Computed values

* gas-phase dissociative electron attachment e⁻ + Mo(iPrCp)2 → Mo(iPrCp) + iPrCp⁻: ωB97M-V//ωB97X-D3(BJ) (remark: not checked against measurements) thermochemical onset at 0 K 3.88 eV
* IGZO (space group P2/m, no. 10), (Al_Zn–V_O) defect complex, with its cations ordered, on the O site with 3 In + 1 Zn neighbours at a mean 2.12 Å, net spin 0 μB at charge +3 and 1 μB at charge +2: DD-r²SCAN (remark: one charge is never the lowest (negative U); the pair isn't bound at some charges; such values missed their lab check) vertical absorption energy for exciting an electron from the defect at charge +2 to the conduction band 2.06 eV, vertical emission energy for recombination of a valence band hole with the defect in charge state +2 2.03 eV
* gas-phase dissociative ionization e⁻ + Htfac → CF3C(OH)CHCO + CH3⁺ + 2 e⁻, parent molecule: trifluoroacetylacetone (enol): ωB97M-V//ωB97X-D3(BJ) thermochemical onset at 0 K 13.62 eV
* (100) HfF4, reaction HfI2* + 2 F* → Hf vacancy + HfF2I2(g) at a top Hf atom (originally bonded to 6 F), 1.52 nm² cell: rev-vdW-DF2//r²SCAN+rVV10 (remark: not checked against measurements; a state may be metastable) etch product desorption energy 2.41 eV
* dissociative (e,2e) reaction of gas-phase MoO2I2 leading to neutral MoO2I and the I⁺ ion: B2GP-PLYP-D3(BJ)//ωB97X-D3(BJ) (remark: not checked against measurements; includes a large, rough spin-orbit shift) thermochemical onset at 0 K 13.47 eV
* amorphous SiO2 with 4.1 OH per nm², C atom (in CH3O3S; bonded to 3 H and S) of the adsorbed product of the step OH* + MeSO3H → O3SMe* + H2O, coverage 0.69 per nm²: r²SCAN ΔSCF on r²SCAN+rVV10 geometries (remark: not checked against measurements; one small patch, and a learned potential made the glass; the surface is metastable, as it has a lower form; the product may have lower forms) chemical shift ΔEb of the C 1s core level relative to C with 3 H and one S as bonded neighbours in an isolated CH3SO3H molecule -0.04 eV, initial-state part of the C 1s shift (relative to C bonded to 3 H and S in gaseous MeSO3H) 0.63 eV, final-state (screening) part of the C 1s shift (relative to C bonded to 3 H and S in gaseous MeSO3H) -0.67 eV
* the gas-phase dissociation GeCl(NMe2)2⁺ → Ge(NMe2)2⁺ + Cl: ωB97M-V//ωB97X-D3(BJ) (remark: not checked against measurements) D(0 K) 3.10 eV
* amorphous gallium zinc oxide with an atomic Ga:Zn ratio of 1:2, O atom (bonded to 2 Ga and 1 Zn; 2.60 Å from the defect) at interstitial H (charge -1; as H on metal; nearest metals Zn at 1.7 Å, Zn at 1.7 Å, Zn at 2.6 Å, Ga at 2.6 Å and Zn at 3.4 Å): r2SCAN meta-GGA (remark: not checked against measurements; a learned potential made the glass; usually not the lowest form at this charge; without the cell's charged background, about 0.2 eV higher per unit of positive charge; with the core hole its sign may differ) initial-state contribution to the O 1s binding energy shift from the average over O atoms in the defect-free film 0.27 eV, change in the atom's initial-state O 1s binding energy on introducing the defect -0.24 eV
* adsorbate-free W(110), O atom (bonded to Ru) of intact adsorbed RuO4, coverage 0.88 per nm²: r²SCAN ΔSCF on r²SCAN+rVV10 geometries (remark: not checked against measurements; partly dissociated, with a bond stretched by over 18%; at best metastable, as a reacted form is lower) initial-state contribution to the oxygen 1s chemical shift from oxygen bonded to ruthenium in RuO4 vapour, corrected by adding the adsorbate-free substrate's work function -0.78 eV
* [Sb(H2SiO4)(OH)2(H2O)]⁻(aq), seesaw, singlet, ligand bound by 1 O, protonated at O ×2; ligand, in any protonation state: silicate: B3LYP-D4/C-PCM with no outer waters highest harmonic frequency 3819 1/cm
* asymmetric 48.9° grain boundary (1 -4 0)/(-10 -2 7) (Σ51) in CsCl-type IrAl: r2SCAN meta-GGA Vxs/A 0.57 Å, smallest distance between two Al atoms 2.62 Å, shortest Al–Ir interatomic distance 2.40 Å, smallest distance between two Ir atoms 2.54 Å
* freestanding ZrO2 membrane with (100) faces and 8 cation layers, derived from the tetragonal P42/nmc polymorph, indexed on a 3.6 × 3.6 × 5.2 Å cell, 2×1 cell, bare: PBEsol on r²SCAN+rVV10 geometries (remark: not checked against measurements; the film left that phase as it relaxed, and what it became depends on the search) surface excess energy per unit area relative to the parent crystal, averaged over both sides 1.193 J/m^2, energy difference E − Em (m: bulk monoclinic P21/c phase) 426.9 meV per cation, absolute vacuum-level difference between the two surfaces 0.00 eV
* Al(110)/w-AlN(0001)/Al(110) capacitor in short circuit, 8 cation planes thick, fcc Al strained to fit the film, abrupt single-domain model, planes counted from the interface that the polarization points away from: r²SCAN+rVV10 (remark: not checked against measurements) DOS at the Fermi level in cation layer 1 0.0053 per eV per cation, DOS at the Fermi level in cation layer 2 0.00068 per eV per cation, DOS at the Fermi level in cation layer 3 6.7e-05 per eV per cation, DOS at the Fermi level in cation layer 4 1.3e-05 per eV per cation, DOS at the Fermi level in cation layer 5 8.2e-05 per eV per cation, DOS at the Fermi level in cation layer 6 0.00048 per eV per cation
* gaseous WCl2⁻, quartet, anion of: tungsten dichloride: B2GP-PLYP-D3(BJ)//ωB97X-D3(BJ) (remark: a ground state's spin is unsure) electronic energy of the S = 5/2 state relative to the S = 3/2 state 0.02 eV
* P segregant at the N-terminated Mo(110)/TiN(111) coincidence interface, one solute atom per 0.98 nm², matched at 14:13 surface cells, rotated by 0.8°, TiN strained by 0.2% and -2.7%: r2SCAN meta-GGA (remark: not checked against measurements; an idealized interface, with no sites tried inside the TiN; the fracture surfaces are metastable) solute segregation energy to the free TiN fracture surface relative to a substitutional site in bulk Mo (negative if bound) -2.21 eV
* reaction AlH2(iPr-amd)* → AlH(iPr-amd)* + H* on Al-terminated θ-CuAl2(001), iPr-amd: N,N'-diisopropylacetamidinate: harmonic transition-state theory on r²SCAN+rVV10//rev-vdW-DF2 (remark: the same calculation in rev-vdW-DF2 missed its lab check on barriers) log10(kf/s⁻¹) at 200 °C 6.1, log10(kf/s⁻¹) at 300 °C 7.8, log10(kf/s⁻¹) at 400 °C 8.9, log₁₀(k_−1/s⁻¹), reverse step, per site with θ = 1 for each reacting adsorbate, T = 300 °C 13.0, log10 of the reactive sticking probability at 300 °C 0.0
* bixbyite indium(III) oxide, Fe_i defect, charge +2, 4 unpaired electrons: DFT (PBEsol) (remark: rough, as an atom is too loosely held to be harmonic) radial force constant kr between Fe and each of its 3 nearest O neighbours 8.4 eV/Å², spring constant for stretching between iron and the closest indium atom 7.6 eV/Å²
* F_i defect in amorphous In-Ga oxide, cation ratio In:Ga = 1:1, mean over 3 sites with 3 In around the defect's anion, Fermi level at the conduction band minimum, against ½F2: HSE06 hybrid DFT (remark: a learned potential made the glass; not checked against measurements) energy required to form the defect in charge state -1 -2.92 eV
* vacant N site near the interface of SiO2 on Si3N4, 5.0 Å into the amorphous Si3N4 from interface 2, at a site bonded to 3 Si, Fermi level at the VBM of amorphous Si3N4, against N2 molecules: HISS (remark: one site in one model; not converged with the cell's size; not checked against measurements) formation energy of the -2 charge state 10.19 eV, formation energy of the -3 charge state 15.60 eV
* gaseous TiF4(C2H4), name: (ethylene)tetrafluorotitanium: ωB97M-V//ωB97X-D3(BJ) contribution of carbon 2p atomic orbitals to the molecular orbital that loses an electron on vertical ionization 88 %, contribution of fluorine 2p atomic orbitals to the molecular orbital that loses an electron on vertical ionization 8 %, root-mean-square (RMS) radius of the orbital from which the electron is removed in vertical ionization 1.5 Å
* polar orthorhombic (Pca21) HfO2 with Sc on 12.5% of the cation sites and compensating vacancies on 3.12% of the O sites, (111) film at +2% biaxial strain, one quasi-random Hf28Sc4O62 cell, single domain, axis 1 the long one and 3 along the polarization as counted from fluorite: r²SCAN+rVV10 (remark: not checked against measurements) C44 71 GPa, C55 69 GPa, C66 104 GPa
* hafnium orthosilicate (space group I4_1/amd, no. 141), V_Hf defect, net spin 0 μB at charge -2 and 1 μB at charge -3: HSE06 hybrid DFT (remark: a lower electronic state was found; one charge is never the lowest (negative U); one vibration describes it poorly; such barriers missed their lab check, and real ones can be far lower) classical electron capture barrier at charge -2 from the configuration coordinate diagram 0.00 eV, non-radiative electron-capture barrier by Marcus theory, starting from charge state -2 0.11 eV, classical barrier for hole capture at charge state -3 (configuration-coordinate diagram) 0.03 eV, Marcus-theory energy barrier to hole capture, initial charge -3 0.12 eV
* In-Ga-Zn oxide (amorphous, 2:1:3 metal atomic ratio), In atom (neighbours O at 2.07, 2.18, 2.19, 2.19, 2.32 and 2.52 Å; nearest metal Zn at 2.98 Å; 4.1 Å from the defect) at an O vacancy (charge +1; the missing O was bonded to 1 Ga and 2 Zn; nearest metals Ga at 1.7 Å, Zn at 2.0 Å, Zn at 2.1 Å, Zn at 3.0 Å and Ga at 3.5 Å): LAK on r²SCAN geometries (remark: not checked against measurements; a learned potential made the glass; the isotropic part lacks core polarization; this form is never the stable one in HSE06) ¹¹⁵In isotropic hyperfine coupling constant 54.0 MHz, principal value of A(¹¹⁵In) with the smallest magnitude 52.9 MHz, second-strongest principal hyperfine coupling to the indium-115 nucleus 53.1 MHz, largest-magnitude principal value of the ¹¹⁵In hyperfine tensor 56.0 MHz
* non-crystalline SiCN hydrogenated to 39 at.% H (cell formula Si36N22C28H54), reaction Si-H + HCl → Si-Cl + H2 of one molecule with one Si-H bond, at one 1.5 Å bond picked for a low transition state, with the attacked Si bonded to 1 H, 2 N and 1 C, and the leaving H to 1 Si, in the product: r²SCAN+rVV10 (remark: the glass is a bond-switching model) Si–Cl distance (attacked atom to the molecule's Cl) 2.13 Å